Calculated properties

Crystal & Space group & System & observed & Theory & Remark & Result \\
\hline
TlGaF$_6$ (thallium gallium fluoride) & R$\bar{3}$ & biaxially strained by -1.5% in the (0001) plane & - & GW (G₀W₀@HSE06) & - & calculated smallest valence-to-conduction band gap at the same k-point 6.893 eV \\
C6H4S4 & P-1 & at 4 GPa & - & DD-r²SCANH & - & calculated smallest valence-to-conduction band gap at the same k-point 2.790 eV \\
MgZn4SSe4 & R3m & +0.75% biaxial strain in the (10-10) plane & - & GW (G₀W₀@r²SCAN) & - & calculated smallest valence-to-conduction band gap at the same k-point 2.758 eV \\
RbScGaF$_7$ (rubidium scandium gallium fluoride) & Amm2 & [001] axis strained uniaxially by +1.2% & - & HSE06 & - & calculated smallest valence-to-conduction band gap at the same k-point 7.111 eV; energy difference ΔE with respect to the unstrained lattice 0.345 meV/atom; uniaxial tensile stress (negative in compression) 0.995 GPa \\
ordered Cd$_{0.5}$Hg$_{0.5}$S$_{0.75}$Se$_{0.25}$ & Pm & biaxially strained by -2.25% in the (010) plane & - & PBEsol0 & - & calculated smallest valence-to-conduction band gap at the same k-point 1.536 eV \\
K$_2$AcBiTe$_4$ (potassium actinium bismuth telluride) & P2/m & - & - & r2SCAN & - & calculated smallest valence-to-conduction band gap at the same k-point 1.825 eV \\
NaCaLuH$_6$ (sodium calcium lutetium hydride) & P$\bar{6}$ & biaxially strained by +0.8% in the (11$\bar{2}$0) plane & - & HSE06 & - & calculated smallest valence-to-conduction band gap at the same k-point 4.772 eV; energy difference ΔE with respect to the unstrained lattice 0.411 meV/atom; average in-plane stress (tensile positive) 0.938 GPa \\
silicon disulfide (SiS$_2$) & P6$_3$22 & - & - & r²SCAN+D3(BJ) & - & calculated smallest valence-to-conduction band gap at the same k-point 2.170 eV \\
KGeO2H & Cmcm & - & - & mBJ & - & calculated smallest valence-to-conduction band gap at the same k-point 3.749 eV \\
Cd$_6$Se$_4$TeS & C222 & - & - & TPSSh & - & calculated smallest valence-to-conduction band gap at the same k-point 1.327 eV \\
C$_6$H$_8$O$_4$ & P1 & +3.6% biaxial strain parallel to (010), zero out-of-plane strain & - & LDA & - & calculated smallest valence-to-conduction band gap at the same k-point 3.412 eV \\
C$_{20}$F$_{14}$N$_4$ & P$\bar{1}$ & at a pressure of 3 GPa & - & HSE06+D3 & - & calculated smallest valence-to-conduction band gap at the same k-point 2.490 eV \\
In$_2$Ga$_3$AlAs$_6$ (indium gallium aluminum arsenide) & C222 & biaxially strained by +3% in the (001) plane & - & GW (G₀W₀@HSE06) & - & calculated smallest valence-to-conduction band gap at the same k-point 0.892 eV \\
Li$_2$CdSiTe$_4$ & I$\bar{4}$2m & [001] axis strained uniaxially by -1.5% & - & HSE06 & - & calculated smallest valence-to-conduction band gap at the same k-point 2.091 eV; energy difference ΔE with respect to the unstrained lattice 0.514 meV/atom; uniaxial tensile stress (negative in compression) -0.345 GPa \\
Ti3Ni3PtSb4 & Cm & - & - & HSE06 & - & calculated smallest valence-to-conduction band gap at the same k-point 1.226 eV \\
Ca$_2$BiI (calcium bismuth iodide) & P3m1 & - & - & PBE0 & - & calculated smallest valence-to-conduction band gap at the same k-point 2.717 eV \\
C$_3$H$_{20}$N$_4$Te$_{10}$ & Fmm2 & - & - & r²SCAN+D3(BJ) & - & calculated smallest valence-to-conduction band gap at the same k-point 0.752 eV \\
ordered Ag$_2$Sn$_{0.5}$Si$_{0.5}$STe$_2$ & Cm & [010] axis strained uniaxially by +1.2% & - & sX-LDA & - & calculated smallest valence-to-conduction band gap at the same k-point 0.867 eV \\
cesium lead bromide (CsPbBr$_3$) & Cmcm & [100] axis strained uniaxially by -2% & - & N12 & - & calculated smallest valence-to-conduction band gap at the same k-point 2.978 eV \\
PbCdSe$_2$ (lead cadmium selenide) & P6$_3$mc & -4.5% uniaxial deformation along [11$\bar{2}$0], cell otherwise fixed & - & HSE06 & - & calculated smallest valence-to-conduction band gap at the same k-point 1.790 eV \\
Sb8Se5STe6 & Cm & -1.5% uniaxial strain along [100] & - & HSE06+D3(BJ) & - & calculated smallest valence-to-conduction band gap at the same k-point 0.572 eV \\
C$_4$Se$_6$ & P2$_1$/c & at a pressure of 1 GPa & - & rVV10 & - & calculated smallest valence-to-conduction band gap at the same k-point 1.006 eV \\
C5H5ClIN & P21/m & -2.25% uniaxial strain along [001], other dimensions held & - & r²SCANh & - & calculated smallest valence-to-conduction band gap at the same k-point 3.083 eV \\
Tl$_2$Ti$_2$O$_7$ (thallium titanium oxide) & C2/m & with the lattice vectors of In$_2$Ti$_2$O$_7$ & - & LDA & - & calculated smallest valence-to-conduction band gap at the same k-point 2.196 eV \\
bromoform (CHBr$_3$) & P6$_3$ & at a pressure of 8 GPa & - & HSE06+D3 & - & calculated smallest valence-to-conduction band gap at the same k-point 4.570 eV \\
In2Al2BP5 & Cm & +2.4% biaxial strain in the (010) plane, other dimensions held & - & SCAN+rVV10 & - & calculated smallest valence-to-conduction band gap at the same k-point 1.078 eV \\
In$_2$Al$_5$As$_4$P$_3$ & R3m & at a pressure of 1 GPa & - & r²SCAN+rVV10 & - & calculated smallest valence-to-conduction band gap at the same k-point 1.580 eV \\
ScSb$_3$Se$_6$ & R$\bar{3}$m & biaxially strained by -0.5% in the (0001) plane & - & r²SCAN+rVV10 & doubtful: the gap is so narrow that the bands may be crossed or inverted & calculated smallest valence-to-conduction band gap at the same k-point 0.157 eV \\
C12O12Ru4S4 & I-43m & - & - & DD-r²SCANH & - & calculated smallest valence-to-conduction band gap at the same k-point 4.763 eV \\
ε-bismuth oxide & - & biaxially strained by -3.6% in the (001) plane & unstrained Bi2O3 (β, tetragonal, P-421c): band gap = 2.58 eV & LDA & - & calculated smallest valence-to-conduction band gap at the same k-point 1.913 eV \\
Hf2SnS4Se2 & P3m1 & - & - & rev-vdW-DF2 & - & calculated smallest valence-to-conduction band gap at the same k-point 1.158 eV \\
CdZn4SSe4 & I-4m2 & - & - & GW (G₀W₀@HSE06) & - & calculated smallest valence-to-conduction band gap at the same k-point 2.620 eV \\